ordered SnS0.375Se0.5Te0.125 (P4/mmm) | DFT-PBEsol | calculated energy band gap 0.00 eV
CO2-III, under 4 GPa pressure | HISS | calculated energy band gap 9.55 eV
In4Ga2Se5S (P3m1), uniaxial [1-100] strain of -1.2% | B3PW91 | calculated energy band gap 1.64 eV
CaAl2As2 (R-3m), shear strain of +3.6% between the [1-100] and [11-20] directions | DFT-HSE06 | calculated energy band gap 0.62 eV
Li2Y2SiS6 (Cc) | DFT-PBEsol | calculated energy band gap 2.25 eV
Ba2SrTlO (P4/mmm) | LAK | calculated energy band gap 0.00 eV
SrSnO3 (Imma), (100) plane strained biaxially by +1% | DFT-HSE06 | calculated energy band gap 3.31 eV; vs experiment: unstrained SrSnO3 (orthorhombic perovskite, Pnma): band gap = 4.27 eV (indirect)
Pb5SnSe6 (P-3m1), (11-20) plane strained biaxially by +1% | LAK | calculated energy band gap 0.70 eV
C2Cl4N3P (Cmcm) | GW (G₀W₀@PBEsol) | calculated energy band gap 6.13 eV
Ta2Ni (I4/mmm) | DFT-r2SCAN | calculated energy band gap 0.00 eV; vs experiment: Ta2Ni (C16, I4/mcm): band gap = 0 eV (a metal, no gap)
Mg2Pt2ZnIn (P-4m2) | DFT-r2SCAN | calculated energy band gap 0.00 eV
ZnSbP (P3m1) | TM | calculated energy band gap 0.00 eV